[r2SCAN meta-GGA] am-InGaZnO4, O atom (bonded to 1 In and 2 Ga; 3.50 Å from the defect) at interstitial H (charge +1; as a hydroxyl; nearest metals Ga at 2.4 Å, Zn at 2.6 Å, Ga at 2.6 Å, Ga at 3.1 Å and Zn at 3.1 Å) (remark: not checked against measurements; a learned potential made the glass; without the cell's charged background, about 0.2 eV higher per unit of positive charge; with the core hole its sign may differ): initial-state oxygen 1s core-electron binding energy minus its mean value in the film without defects = 0.32 eV, defect-induced initial-state shift in the O 1s binding energy of the same atom = 0.26 eV